At the DFT-r2SCAN level, an O atom (neighbours In at 2.18 Å (which has 5 O), In at 2.19 Å (5 O), In at 2.21 Å (5 O), In at 2.24 Å (6 O); 2.32 Å from the defect) at interstitial H (charge -1; as H on metal; nearest metals In at 1.7 Å, In at 2.0 Å, In at 3.0 Å, In at 3.1 Å and In at 3.1 Å) in amorphous In<sub>2</sub>O<sub>3</sub> (remark: not checked against measurements; a learned potential made the glass; usually not the lowest form at this charge; includes a lasting rearrangement of the glass; without the cell's charged background, about 0.2 eV higher per unit of positive charge; with the core hole its sign may differ) shows an O 1s binding energy shift in the initial-state approximation, relative to the O mean in the pristine film of -0.05 eV and an initial-state contribution to the O 1s binding energy shift, referenced to the same atom with no defect present of -0.28 eV.
At the DFT-r2SCAN level, an O atom (bonded to 1 In and 2 Zn; to 1 In, 1 Ga and 2 Zn without the defect; 3.12 Å from the defect) at an O vacancy (charge 0; the missing O was bonded to 1 In, 2 Ga and 1 Zn; nearest metals Zn at 1.7 Å, Ga at 1.8 Å, Ga at 1.9 Å, In at 2.5 Å and Zn at 3.7 Å) in amorphous InGaZnO4 of low density (5.24 g/cm³) (remark: not checked against measurements; a learned potential made the glass; with the core hole its sign may differ) shows an O 1s binding energy shift in the initial-state approximation, relative to the O mean in the pristine film of -0.79 eV and an initial-state contribution to the O 1s binding energy shift, referenced to the same atom with no defect present of -0.52 eV.